Simulation summary

Ga2Au [Fm-3m], at the r2SCAN equilibrium geometry by r²SCAN with spin–orbit coupling + Boltzmann transport with a constant mean free path (remark: the same calculation in r2SCAN missed its lab check) -> weak-field ordinary Hall coefficient at 295 K 0.626 ×10⁻¹⁰ m³/C
Hg2Cs [Imma], r2SCAN-relaxed structure, a < b < c by PBEsol + Boltzmann transport with a constant relaxation time (remark: the same calculation in r2SCAN missed its lab check on Hall coefficients for a constant mean free path; a component's sign depends on the scattering that is assumed) -> normal Hall coefficient at 295 K (low field along a, negative for n-type conduction) -7.58 ×10⁻¹⁰ m³/C, ordinary R_H (B ∥ b, B → 0, 295 K) -7.42 ×10⁻¹⁰ m³/C, low-field ordinary Hall coefficient R_H at 295 K for B ∥ c -3.12 ×10⁻¹⁰ m³/C, directional mean of the ordinary Hall coefficient for ω_cτ ≪ 1 at 295 K (R_H < 0 for electrons) -6.04 ×10⁻¹⁰ m³/C
CdAgSb [F-43m] by PBEsol + Boltzmann transport with electron-phonon scattering (remark: the same calculation in r2SCAN missed its lab check on Hall coefficients for a constant mean free path; without dispersion, so weakly bound layers or chains may lie too far apart; may not be converged) -> weak-field ordinary Hall coefficient at 295 K 0.291 ×10⁻¹⁰ m³/C, Hall mobility limited by electron-phonon scattering at T = 295 K 1.2 cm2/V·s
RuZr5Sb3 [P6_3/mcm], at the r2SCAN equilibrium geometry by r²SCAN with spin–orbit coupling + Boltzmann transport with a constant relaxation time (remark: the same calculation in r2SCAN missed its lab check on Hall coefficients for a constant mean free path; the mean Hall coefficient's sign depends on the scattering that is assumed) -> normal Hall coefficient at 295 K (low field along a, negative for n-type conduction) 5.20 ×10⁻¹⁰ m³/C, low-field ordinary Hall coefficient R_H at 295 K for B ∥ c -14.7 ×10⁻¹⁰ m³/C, directional mean of the ordinary Hall coefficient for ω_cτ ≪ 1 at 295 K (R_H < 0 for electrons) -1.45 ×10⁻¹⁰ m³/C